Simulation summary

DFT-r2SCAN run on Nd3AlGe3 (space group No. 63) finished: average volume per atom = 23.7 Å³ per atom